We ran DFT (r2SCAN) on SnGe2O6 (space group P42/mnm) and found that its E_form is -1.80 eV per atom.
We ran r²SCAN+rVV10 on MgSb2S4 (space group C2/m) and found that its E_form is -0.70 eV per atom.
When thorium(IV) nitride (space group I4̄3d, No. 220) is calculated with r²SCAN+rVV10, the E_form is -1.80 eV per atom. Experiment gives Th3N4 (R-3m) a formation enthalpy of -1290 kJ/mol, or -1.91 eV/atom (298 K).
We ran r²SCAN+rVV10 on GeTe₂O₈ (space group Cc, No. 9) and found that its E_form is -1.21 eV per atom.
When Bi₂Mg₂Ba (space group P3̄m1, No. 164) is calculated with r²SCAN+rVV10, the E_form is -0.79 eV per atom.
We ran rev-vdW-DF2 on ruthenium diarsenide (space group Cmce, No. 64) and found that its E_form is -0.10 eV per atom.
When PtGeS (space group Pca2₁, No. 29) is calculated with DFT (r2SCAN), the E_form is -0.68 eV per atom.
We ran r²SCAN+rVV10 on SnSr₁₀CsSb₉ (space group Iba2, No. 45) and found that its E_form is -1.12 eV per atom.
When barium zinc germanate (space group P6₃, No. 173) is calculated with r²SCAN+rVV10, the E_form is -2.30 eV per atom.
We ran DFT (r2SCAN) on GaInAu₂Te₄ (space group Pccm, No. 49) and found that its E_form is -0.30 eV per atom.
When AlMn₃V₄ (space group R3m, No. 160) (spin-paired calculation) is calculated with DFT (r2SCAN), the E_form is -0.12 eV per atom.
When CuAu-ordered Ga₂AsP is calculated with r²SCAN+rVV10, the E_form is -0.47 eV per atom.
We ran DFT (r2SCAN) on Os₄HfMgSc₄ (space group P4/mmm, No. 123) and found that its E_form is -0.48 eV per atom.
When HfSc₂B₆ (space group R3̄m, No. 166) is calculated with r²SCAN+rVV10, the E_form is -0.98 eV per atom.
We ran DFT (r2SCAN) on AuPt₂CaO₆ (space group Cmmm, No. 65) and found that its E_form is -1.09 eV per atom.
We ran DFT (r2SCAN) on ScZrTc3Ru (space group P63mc) and found that its E_form is -0.40 eV per atom.